* L-Mg2NF: HSE06 computed band gap 3.60 eV